Computed values

[transition-state theory on RPBE//r2SCAN+rVV10] otherwise H-covered Si(001)-2×1, reaction SiH2Br2(g) → SiH2Br* + Br* (dissociative adsorption) at neighbouring atoms of two dimers in one row (bare Si and bare Si), 2.36 nm² cell (remark: r2SCAN+rVV10 missed its lab check on barriers; a barrierless path may exist): log10 of the rate of crossing the barrier in s⁻¹ (from the gas at 1 Torr, per free site, 400 °C) = -0.7, log10 of the rate of crossing the barrier in s⁻¹ (from the gas at 1 Torr, per free site, 600 °C) = -0.3, log10 of the rate of crossing the barrier in s⁻¹ (from the gas at 1 Torr, per free site, 800 °C) = 0.0, log10 of the rate of crossing the barrier in s⁻¹ (from the gas at 1 Torr, per free site, 1000 °C) = 0.2
[PBE0-D3(BJ) on r2SCAN+rVV10 geometries] glassy Hf2Si2O5N2, reaction Si-O + NH3 → Si-NH2 + H-O of one molecule with one Si-O bond, at one 1.61 Å bond picked for a low product, with the attacked Si bonded to 3 O and 1 N, and the leaving O to 1 Si and 1 Hf at an angle of 97° to the bond (remark: a learned potential made the glass; the highest of 2 saddles): theoretical gap of the cell at Γ (at the transition state) = 5.27 eV
[r2SCAN+rVV10] pristine iridium (111) substrate, surface Ir atom (bonded to 9 Ir, and to C and Ir of the adsorbate; 0.2 Å above the adsorbate-free surface's top heavy atom) beside intact adsorbed (1,5-cyclooctadiene)(ethylcyclopentadienyl)iridium, coverage 0.63 per nm² (remark: partly dissociated, with a bond stretched by over 18%): shortest bond length Ir-Ir = 2.72 Å, longest bond length Ir-Ir = 2.87 Å, bond length Ir-C (to the adsorbate) = 2.14 Å, bond length Ir-Ir (to the adsorbate) = 2.89 Å
[r²SCAN] bixbyite In2O3 (Ia-3, no. 206), substitutional technetium on the indium site, on the In site with 6 O neighbours at a mean 2.19 Å, net spin 1 μB at charge +3 and 2 μB at charge +2 (remark: from an extrapolated curve; such barriers missed their lab check, and real ones can be far lower): classical capture barrier from the configuration-coordinate curves (electron capture at charge +3) = 0.07 eV
[r2SCAN on r2SCAN+rVV10 geometries] a free-standing (101) film of 8 cation layers cut from polar orthorhombic (Pca21) HfO2, polar axis c, with 1 HCl taken up on each face per 36 Å² cell (remark: not checked against measurements; includes the effect of the field from its faces' net charge; the bare film is only metastable; it may have no barrier to the lower form; only metastable): energy change from the bare film (per HCl taken up, negative if favorable) = -2.792 eV
[transition-state theory on ωB97M-V//r2SCAN+rVV10] (0001) LaF3, ligand transfer F* + AlCl3 → Cl* + AlFCl2, which hands Cl to a top La atom (originally bonded to 9 F), 1.33 nm² cell (remark: r2SCAN+rVV10 missed its lab check on barriers; a higher saddle may lie on the way; a lower path may exist; the products lie above the transition state): log10 of the rate constant of crossing the barrier in s⁻¹ (from the adsorbed state, 150 °C) = 1.9, log10 of the rate constant of crossing the barrier in s⁻¹ (from the adsorbed state, 250 °C) = 3.8, log10 of the rate constant of crossing the barrier in s⁻¹ (from the adsorbed state, 350 °C) = 5.2
[r²SCAN] HfC (Fm-3m, no. 225), vacancy-mediated iron diffusion, on Hf's site, paired with a vacancy of Hf, rich limits set by the pure elements or spontaneous vacancies, ignoring other compounds (remark: this method missed its lab check; a lower path may be missing; diffusion in real samples may be far faster): activation energy of diffusion with equilibrium vacancies (Hf-rich) = 11.57 eV, activation energy of diffusion with equilibrium vacancies (C-rich) = 10.12 eV
[rev-vdW-DF2 on r2SCAN+rVV10 geometries] hydrogenated amorphous silicon, with 10% H (modelled as H12Si108), one Xe atom, at one cell's lowest site, centred 2.47 Å from the nearest atom of the undisturbed glass, closest contact Xe to H 2.77 Å (remark: not checked against measurements; a learned potential made the glass): solution energy (from the free gas, negative if bound) = -0.07 eV